Computed values

PBE+D3 run on CdZn4Se5 in I-4m2, -2% biaxial strain in the (100) plane finished: electron effective mass = 0.09 m_e
DFT-PBEsol run on Cd2Zn2SeTe3 in C2 finished: electron effective mass = 0.07 m_e
DFT-r2SCAN run on niobium(V) oxide in P2/m, uniaxial strain ε = -1% along [010] (remark: doubtful) finished: electron effective mass = 0.77 m_e [measured: Nb2O5 (α): electron mass 4 m_e (oxygen-deficient, n-type, Seebeck effect)]
DFT-PBE run on AsTaF8 in Cmmm finished: electron effective mass = 3.00 m_e
DFT (LDA) run on ZnCd2SeTe2 in Imm2 finished: electron effective mass = 0.06 m_e
DFT-PBEsol run on MoSeTe in P-6m2 finished: electron effective mass = 0.70 m_e
WC run on LaAs3O8 in Cm finished: electron effective mass = 1.35 m_e
rev-vdW-DF2 run on PtP2SnSe6 in C2, uniaxial strain ε = +0.5% along [001] finished: electron effective mass = 0.53 m_e
LDA (VWN) run on vanadium(II) bromide in P-3m1, at the lattice parameters of VI2 finished: electron effective mass = 1.21 m_e
DFT-r2SCAN run on Li2TaNbO6 in R3 (remark: doubtful) finished: electron effective mass = 3.10 m_e
DFT-r2SCAN run on CuLiS in P63/mmc, +2% (0001) biaxial strain finished: electron effective mass = 0.20 m_e
PBE+SOC run on ordered AlP0.5As0.5 in R3m, at the lattice parameters of Ga2PAs finished: electron effective mass = 0.32 m_e
r²SCAN+D3(BJ)-ATM run on SnTi2Ba3O9 in Cmmm finished: electron effective mass = 2.15 m_e
rev-vdW-DF2 run on ZnPtO2 in P4/nmm, (001) plane strained biaxially by -2.25%, remaining dimensions unchanged (remark: doubtful) finished: electron effective mass = 0.21 m_e
GLLB-SC run on Se5S in P1, +2% uniaxial strain along [001] finished: electron effective mass = 0.30 m_e
MS2 run on Ga2CS in R3m, -1% uniaxial strain along [0001] finished: electron effective mass = 0.32 m_e